Computed values

With optB88-vdW//r²SCAN+rVV10, we obtain for an inhibitor layer of iodoethane (bound by EtI → C2H4* + I* + ½ H2) on bare (110) face of tungsten (slab cell with a surface area of 1.48 nm²) (remark: r2SCAN+rVV10 missed its lab check on layers' densities and losses; the first product reacted further) a maximum coverage before sites run out or added molecules gain over 1.7 eV less than the first of 2.7 molecules per nm².

With DFT (LDA), we obtain for Pca2₁ Hf0.5Zr0.5O2 with 9.38% Mn on cation sites, compensated by vacancies on 4.69% of O sites (fully relaxed, single Zr15Hf14Mn3O61 SQS) (remark: not checked against measurements) a unit-cell edge length a of 5.156 Å, a unit-cell parameter b of 5.001 Å and a cell length c of 5.025 Å.

With r²SCAN+rVV10, we obtain for a rearranged OH-bearing amorphous InGaZnO4 surface at an adsorbed HF coverage of 0.9 nm⁻² (A = 1.16 nm² per surface cell) (remark: from a provisional projection; one patch of a glass that a learned potential made) a H-O ICOHP (avg.), added H attached to 1 O of -9.21 eV and a mean ICOBI per H–O bond, added H with 1 O neighbors of 0.80.

Calculations on interstitial Mg in C (Fd-3m) (neutral, 1e20 defects/cm³) with HSE06 (partly with r²SCAN force constants) + T-matrix and Boltzmann transport (remark: the same calculation in r2SCAN missed its lab check; from a small supercell, whose images affect the defect strongly) yield a lattice thermal conductivity at 300 K with defect scattering from force-constant changes only (defect mass neglected) of 664 W/(m K).